Task: estimate the revTPSS result for ordered AlSb₀.₂₅As₀.₇₅ (P4̄3m).
Answer: electron effective mass 0.18 m₀

Q: What does MACE-MPA-0 (machine-learned potential) give for LiHfPtTl (F4̄3m)?
A: The isotropic shear modulus μ (Hill approximation) is 58.58 GPa, the E_VRH is 155.3 GPa, the elastic tensor component C11 is 190.1 GPa, the elastic tensor component C12 is 128.1 GPa, the elastic tensor component C44 is 89.56 GPa and the ν_H is 0.326.

Q: What does PBEsol give for ScMg₃ (P6₃/mmc)?
A: The calculated band-gap energy is 0.00 eV.

Q: What does r2SCAN give for Mg₂ZnO₃ (I4/mmm) (+1.2% [110] uniaxial strain)?
A: The ⟨ε_⊥⟩ is -0.330 %.

Task: estimate the N12 result for Mn₃ZnS₂Te₂ (R3m) (cell parameters taken from Cd₃ZnS₂Te₂).
Answer: total magnetic moment per atom 1.84 μB/atom

Task: estimate the HSE06 result for VAu₅ (P2/m) (ε_biax = -0.75% in the (001) plane).
Answer: total magnetic moment per atom 0.00 μB/atom

Task: estimate the MACE-MPA-0 (machine-learned potential) result for K₂Li₂PtO₄ (C2/m) (+1% [001] uniaxial strain).
Answer: lowest zone-center optical phonon frequency (negative if imaginary) 69.35 cm-1

Task: estimate the PET-MAD-S 1.6 (machine-learned potential) result for Ag₂PbTiS₂Se₂ (C2).
Answer: compression modulus 32 GPa

Task: estimate the rSCAN result for ordered Ge₀.₇₅Si₀.₂₅ (Pmma).
Answer: volume 22.2 Å³/atom

Task: estimate the CHGNet 0.3.0 (machine-learned potential) result for Co₂HfSi₂ (I4/mmm) (ε_biax = +0.75% in the (100) plane).
Answer: lowest zone-center optical phonon frequency (negative if imaginary) 67.12 cm-1

Task: estimate the HSE06 result for CsPdI₃ (C2/m).
Answer: ρ_calc 4.343 g/cm^3, ⟨d_NN⟩ 2.849 Å, cell length a 7.854 Å, b lattice parameter 12.00 Å, c lattice constant 10.10 Å and conventional unit cell angle β 94.89 degrees

Task: estimate the MS2 result for ordered SnSe₁.₅Te₀.₅ (P6̄m2) (remark: doubtful).
Answer: average DOS within approximately ±0.4 eV of the Fermi level 0.427 states/eV per atom